DFT results

Formula  System  Theory  Remark  Relative energy with respect to the ferroelectric Pca2_1 phase [meV per formula unit]
t-phase (P42/nmc) ZrO2 with Al and Ti dopants on 12.5% and 6.25% of the cation sites and compensating vacancies on 3.12% of the O sublattice  unstressed, disorder represented by a single Zr26Al4Ti2O62 quasirandom cell  HSE06 on r2SCAN+rVV10 geometries  the same calculation in r2SCAN+rVV10 missed its lab check  -48.8
antipolar Pbca-ZrO2 with 12.5% of the host cations replaced by tin  unstressed, disorder represented by a single Zr28Sn4O64 quasirandom cell  PBEsol  not checked against measurements  -8.0